{"formula": "BaHfLaO6Y", "sg": "P21, #4", "xc": "r2SCANh", "calculated electronic band gap [eV]": 5.8}